Calculated properties

With PET-OMat-S (machine-learned potential), we obtain for neutral V_{Rh} in RhPt (space group P4/nmm) (Rh-rich case, periodic cell with 32 atoms) an energy of formation of 1.35 eV. Calculations on Cd substituting for Nb in NbIr (space group P4/mmm) (1 in 16) with HSE06 yield a substitution energy E_sub of 1.66 eV. Calculations on ordered Mo0.5W0.5Se3 (space group Amm2) with rSCAN (remark: doubtful: it includes the strain energy of another functional's geometry) yield an enthalpy of formation of -0.06 eV per atom. With WC, we obtain for a slab model of the (101) surface of BaCo2N2 (~8 Å thick, indexed on the ordered crystal's axes, outermost Co replaced by Cu) a magnetic moment of 0.12 Bohr magnetons per atom. With PBEsol, we obtain for Sc5SiS4 (space group I4/m) a bulk elastic modulus of 102 GPa. With HSE06, we obtain for the (110) face of Z-phase NbCrN (8.5 Å thick film) a computed bandgap energy of 0.00 eV. Calculations on S_{Br} (3-fold site) in KBr2Cl (space group Cm) (1 of 16 replaced) with PBEsol yield an a of 9.813 Å, a unit-cell parameter b of 4.741 Å, a lattice constant c of 6.445 Å, an average distance from the dopant atom to the nearest neighboring atom of 2.190 Å and a change in cell volume per atom of 0.761 %. With r²SCAN, we obtain for Sr2Pt4PdGa3 (space group P-4m2) a DOS near E_F (about ±0.4 eV) of 0.411 states/eV per atom. Calculations on Ga_{Al} in Ag2Zn3Al2 (space group C2/m) (1 of 8 replaced) with HISS yield a DOS near E_F (about ±0.4 eV) of 0.253 states/eV per atom. Calculations on Mo_{Ge} in α-GeTe (1 of 16 replaced) with PBEsol yield a net spin magnetization integrated over the cell of 2.023 μ_B and a maximum site-projected spin moment of 1.570 μ_B. With MACE-MPA-0 (machine-learned potential), we obtain for Sn_{In} in In2AlN2As (space group Imm2) (1 of 10 replaced) a substitution energy E_sub of 0.45 eV. Calculations on neutral V_{Mn} in Hf5MnSb2 (space group C2/c) (32-atom supercell) with r²SCAN yield a DOS near E_F (about ±0.4 eV) of 0.821 states/eV per atom, a DOS spin polarization near E_F of 14.14 % and a maximum site-projected spin moment of 2.817 μ_B. With r²SCAN, we obtain for Ag_{Mg} in trirutile MgTa2O6 (1 of 4 replaced) a net spin magnetization integrated over the cell of 1 μ_B and a maximum site-projected spin moment of 0.518 μ_B. Calculations on alpha-Sn (space group Fd-3m) with WC yield a DOS near E_F (about ±0.4 eV) of 0.102 states/eV per atom. With MACE-MPA-0 (machine-learned potential), we obtain for Zr2TiSnS2Se6 (space group P1) (remark: doubtful: it includes the strain energy of another functional's geometry) an enthalpy of formation of -1.01 eV per atom. Calculations on neutral C_{i} in CoNiSi4 (space group Pmmn) (24-atom supercell) with AM05 yield a DOS near E_F (about ±0.4 eV) of 0.232 states/eV per atom. With r2SCAN+rVV10, we obtain for the (100) surface of SrRu2GeAs (space group I4mm) (8.5 Å film) an E_surf of 1.84 J/m2. Calculations on Y2CoNi3Si4 (space group P-4m2) with PBEsol (remark: doubtful: the average over energy may be far from the value at the Fermi level itself, and can even change the other way) yield a DOS near E_F (about ±0.4 eV) of 0.540 states/eV per atom. Calculations on MoReS3Te (space group Pm) with vdW-DF2 yield a DOS near E_F (about ±0.2 eV) of 0.622 states/eV per atom. With MACE-MPA-0 (machine-learned potential), we obtain for Co6Fe3Al2In (space group Immm) a bulk elastic modulus of 202 GPa. Calculations on a (100) film of Sc2Se (about 7 Å thick) with PBEsol yield an E_vac − E_F of 3.50 eV. With r2SCAN+D3(BJ), we obtain for Ta8SeS3 (space group I4mm) a theoretical density of 12.95 g/cm3, a mean NN distance of 2.602 Å, an a of 4.697 Å, a lattice constant c of 18.86 Å, an average distance from Se to its 5 nearest neighbors of 2.698 Å and an average distance from S to its 5 nearest neighbors of 2.562 Å. Calculations on neutral Ir_{Co} in NbIrCo4 (space group F-43m) (24-atom supercell) with PBEsol+DMFT yield a largest persistent d-electron local moment in the paramagnet of 0.649 μ_B and a maximum instantaneous local moment of a d shell of 1.735 μ_B. With r²SCAN, we obtain for Ta substituting for Ni in B2 NiAl (space group Pm-3m) (1 in 16) a substitution energy E_sub of 2.89 eV.